When a (0001)-oriented surface of hexagonal Sc2Tc3Ru intermetallic (P6_3/mmc) is calculated with r2SCAN, the work function Φ is 3.0 eV.
We ran r2SCAN on the (131) surface of TaW2B (Cmcm) and found that its work function Φ is 4.5 eV.
When a (10-1)-oriented surface of monoclinic Zr8Re intermetallic (C2/m) is calculated with r2SCAN, the work function Φ is 3.4 eV.
We ran r2SCAN on a (310)-oriented surface of tetragonal Mg2Ga4Sn intermetallic (I4/mmm) and found that its work function Φ is 4.0 eV.